Simulation summary

At the MS0 level, Cl substituting for Br in Fr2ScTlBr6 in Fm-3m (1 in 24) (remark: doubtful: it includes the strain energy of another functional's geometry) shows a substitutional energy of -0.39 eV.
According to PBEsol, C4 Hf4 N1 Zr4 in C2/m has an atomic volume of 15.0 Å3/atom.
According to PBEsol, Br10 Cl2 Cs3 Ir2 Rb1 in Pmm2 has a ΔH_f of -1.17 eV atom⁻¹.
At the vdW-DF3-opt1 level, a 2D slab of Al1 Ni5 Se2 in I4/mmm (3-layer stack) shows a N(E) within ~0.2 eV of E_F of 0.488 states/eV per atom.
At the PBEsol+DMFT level, a H-for-O substitution (H_O) (site 1 of 3) in langasite-type Ba3Ga3Si2NbO14 (7.14% H doping) shows a maximum long-time d-shell magnetic moment in the paramagnetic phase of 0.885 μB and a largest instantaneous d-shell moment m_inst of 1.459 μB.
According to BEEF-vdW, a Cr2 Fe1 S4(001) slab in C2/m (film thickness 15.3 Å) has a magnetization M of 0.94 μB/atom.
At the WC level, a neutral missing Bi atom (v_Bi) (next to 3 Al and 1 Ga) in Al1 Bi2 Ga1 in R3m (28 atoms per supercell, pure elements as reference) (remark: doubtful: it includes the strain energy of another functional's geometry) shows a formation enthalpy of 2.42 eV.
According to HISS, a 2D slab of Br1 Rh1 Te1 in P3m1 (3-layer stack) (remark: doubtful) has an E_vac − E_CBM of 3.86 eV.
At the r²SCAN level, Ba2CPNBr2 in Cm shows a G_H of 8.27 GPa, a Young's modulus E in the Hill approximation of 22.64 GPa, a Voigt-Reuss-Hill Poisson ratio ν_VRH of 0.369, a polycrystalline longitudinal elastic wave velocity v_l of 3.236 km/s, an aggregate shear-wave velocity V_S of 1.475 km/s and a θ_D from elastic constants of 158.1 K.
According to PET-OMAD-S (machine-learned potential), In1 Mg7 in P-6m2 has a ΔH_f of -0.04 eV atom⁻¹.
According to vdW-DF2, a Li-for-Zn substitution (Li_Zn) in Cs1 Rb3 Sn2 Zn2 in Pm (on 1 of 8 sublattice sites) (remark: doubtful: it includes the strain energy of another functional's geometry) has a substitutional energy of 0.32 eV.
According to r²SCAN, As4 Ga2 Si1 Zn1 in I-42m has a calculated band gap of 1.28 eV.
At the r²SCAN level, a neutral missing As atom (v_As) (4-fold site) in As3 Be4 Na1 in R-3m (calculated in a cell of 32 atoms) shows a total spin moment m_s of the cell of 0.997 μB and a maximum atom-resolved spin moment of 0.166 μB.
At the SCAN level, a S-for-B substitution (S_B) (site 2 of 3) in B4 Y1 in P4/mbm (6.25% S doping) shows a N(E) within ~0.4 eV of E_F of 0.155 states/eV per atom.
According to LDA, Bi substituting for Si in B20 NiSi in P213 (1 in 16) has a N(E) within ~0.4 eV of E_F of 0.345 states/eV per atom.
According to HSE06, a neutral Pd vacancy in Y5PdCu4 in P4/mmm (40-atom cell) has a N(E) within ~0.4 eV of E_F of 0.564 states/eV per atom.
According to r2SCAN+SOC, C8 Mo5 Nb2 Ta1 in Pm has a N(E) within ~0.4 eV of E_F of 0.451 states/eV per atom.
At the PBEsol level, YMn2PN in Cmcm (remark: doubtful: it relaxed to a cell whose proportions differ from the given one's by over 8%) shows a ΔH_f of -1.14 eV atom⁻¹.
According to PBEsol, a Cd1 Hg1 Te5 Zn3(010) slab in Cm (film thickness 6.6 Å) has a surface energy per unit area of 0.30 J/m^2.
According to PBEsol, a (010) slab of Nb5 Ni1 (~13 Å thick ({110} of the parent cubic lattice)) has a calculated band gap of 0.00 eV.
According to HISS+SOC, the (10-10) surface of InBiSe2 in R-3m (6.1 Å film) has a VBM depth below vacuum of 5.00 eV.
At the PET-MAD-S 1.6 (machine-learned potential) level, Ca1 N4 Na1 Ta2 in P2/m shows an enthalpy of mixing ΔH_mix from the R-3m end members CaTaN2 and NaTaN2 of -10.91 meV per atom.
At the HISS level, a Pb4 Se2 Sn1 Te3(010) slab in Imm2 (film thickness 6.3 Å) shows a VBM depth below vacuum of 4.66 eV.
At the PET-OMat-S (machine-learned potential) level, Mn1 Ni1 Se3 in R-3 shows an atomic volume of 18.3 Å3/atom.